Crystal, Space group, Case, Theory, Remark, Result
AgPbAsS3, P21/c, "(001) surface, 3.6 Å film", HSE12, -, ionization potential 5.85 eV
inverse Heusler Mn2CoGe(110) surface, -, film 6.0 angstroms in thickness, MACE-MPA-0 (machine-learned potential), -, surface energy 1.69 J/m²
monoclinic Co5Ni4CuAg2, Cm, -, DFT-PBEsol, -, volume 11.6 Å³ per atom
TaIr2Cu, I4/mmm, "(100) surface, 4.0 Å film", DFT-PBEsol, -, surface energy 3.05 J/m²
Mg2Al2S2Se3, -, "neutral Se-site vacancy (6-fold site) in a sheet, 36-site supercell, all Δμ = 0 relative to the elemental phases", DFT (LDA), doubtful: it includes the strain energy of another functional's geometry, formation energy 4.24 eV
orthorhombic TlI3(010) surface, Pnma, film 12.4 angstroms in thickness, DFT-PBEsol, -, surface energy 0.07 J/m²
tetragonal Ta5Mo4Ni(110) surface, P4/mmm, film 4.5 angstroms in thickness, DFT-HSE06, -, density of states within about 0.2 eV of the Fermi level 0.714 states/eV per atom
tetragonal YbMn2Ge2, I4/mmm, "neutral Yb-site vacancy, 25-site supercell, all Δμ = 0 relative to the elemental phases", DFT-r2SCAN, doubtful: it includes the strain energy of another functional's geometry, formation energy 3.72 eV
orthorhombic SrLaAgSTe2(010) surface, Cmcm, film 21.6 angstroms in thickness, BEEF-vdW, -, electron affinity 3.19 eV
cubic MgZrRhIn(110) surface, F-43m, film 4.6 angstroms in thickness, DFT-r2SCAN, -, work function 3.85 eV
monoclinic Pb4SnSe4Te, Cm, "neutral Pb-on-Se antisite (site 2 of 4), 30-site supercell, all Δμ = 0 relative to the elemental phases", DFT-PBEsol, -, formation energy 2.72 eV
rhombohedral Ca2Pd6Si, R-3m, -, DFT-r2SCAN, -, bulk modulus 118 GPa